HSE06 hybrid DFT gives the vacancy–Sc complex (V_Ga–Sc_Ga) in wurtzite GaN (μ_tot(q = +1) = 2 μB, μ_tot(q = 0) = 3 μB) (remark: may be a broken-symmetry spin state; the spin is unsure; the pair isn't bound at some charges; such barriers missed their lab check, and real ones can be far lower) a classical capture barrier from the configuration-coordinate curves (hole capture at charge 0) of 0.00 eV and a Marcus capture barrier (hole capture at charge 0) of 0.01 eV.

HSE06 hybrid DFT gives a Re-for-Zr substitution (Re_Zr) in monoclinic O2Zr (μ_tot(q = -4) = 1 μB, μ_tot(q = -5) = 0 μB) (remark: one charge is never the lowest (negative U); such barriers missed their lab check, and real ones can be far lower) a classical capture barrier from the configuration-coordinate curves (electron capture at charge -4) of 0.02 eV and a Marcus capture barrier (electron capture at charge -4) of 0.02 eV.

DD-r2SCAN gives a Mo-for-In substitution (Mo_In) in bixbyite In2O3 (6-fold O-coordinated In site, mean distance 2.19 Å, total magnetic moment 0 μB for q = +3 and 1 μB for q = +2) (remark: the host also self-traps holes; such barriers missed their lab check, and real ones can be far lower) a classical capture barrier from the configuration-coordinate curves (hole capture at charge +2) of 0.30 eV and a Marcus capture barrier (hole capture at charge +2) of 0.25 eV.

HSE06 hybrid DFT predicts that a P-for-Al substitution (P_Al) in alpha-Al2O3 (μ_tot(q = 0) = 0 μB, μ_tot(q = -1) = 1 μB) (remark: from an extrapolated curve; such barriers missed their lab check, and real ones can be far lower) has a classical capture barrier from the configuration-coordinate curves (electron capture at charge 0) of 0.21 eV and a Marcus capture barrier (electron capture at charge 0) of 0.10 eV.